Computed values

| crystal | symmetry | case | theory | remark | A_iso(⁶⁹Ga) [MHz] | Ga-69 dipolar hyperfine constant A_dip (A∥ = A_iso + 2A_dip) [MHz] |
|---|---|---|---|---|---|---|
| beta-Ga2O3 | C2/m | Mo on Ga's site, charge 0, spin 3/2, on the Ga site with 6 O at a mean 2.00 Å, about Cs symmetry, nucleus: Ga with 6 O at 1.93 to 2.09 Å, 3.12 Å from the atom with the most spin, mean of 2 alike | PBEsol on HSE06 geometries | the isotropic part lacks core polarization | 64.2 | 0.82 |
| gallium mononitride | - | Cd–Cd complex (CdGa–CdGa), charge +1, spin 3/2, about C1 symmetry, nucleus: Ga with 4 N at 1.94 Å, 3.86 Å from the atom with the most spin | PBEsol on HSE06 geometries | the isotropic part lacks core polarization | -14.3 | 0.43 |
| InGaZnO4 | P2/m | Os on Ga's site, Ga and Zn ordered in rows, charge 0, spin 3/2, about Cs symmetry, nucleus: Ga with 5 O at 1.84 to 2.24 Å, 3.44 Å from the atom with the most spin, mean of 2 alike | HSE06 hybrid DFT | the isotropic part lacks core polarization | 51.8 | 2.24 |
| gallium monophosphide | - | Te–H complex (Te_P–Hᵢ), charge +1, spin 1/2, about Cs symmetry, nucleus: Ga with 4 P at 2.34 to 2.38 Å and 1 H at 2.56 Å, 3.92 Å from the atom with the most spin, mean of 2 alike | HSE06 hybrid DFT | this charge is never the stable one; the isotropic part lacks core polarization | 237 | 9.04 |
| baddeleyite (zirconium(IV) oxide) | - | Ga–Ga complex (GaZr–GaZr), charge -1, spin 1/2, about C1 symmetry, nucleus: Ga with 4 O at 1.91 to 1.94 Å, part of the defect, 2.61 Å from the atom with the most spin | DD-PBE0 on HSE06 geometries | this charge is never the stable one; the isotropic part lacks core polarization | -44.8 | -0.98 |
| gallium monoarsenide | - | interstitial Pt (Ptᵢ), charge +1, spin 1/2, about C1 symmetry, nucleus: Ga with 4 As at 2.41 to 2.75 Å and 1 Pt at 2.49 Å, 2.75 Å from the atom with the most spin | HSE06 hybrid DFT | the isotropic part lacks core polarization | -30.9 | -3.74 |
| magnesium monoxide | - | Ga–vacancy complex (GaMg–VMg), charge +2, spin 3/2, about C2v symmetry, nucleus: Ga with 6 O at 1.97 to 2.10 Å, part of the defect, 3.58 Å from the atom with the most spin | r2SCAN on HSE06 geometries | the isotropic part lacks core polarization; in a test radical the isotropic part was over 25% off the all-electron value | -4.43 | 0.19 |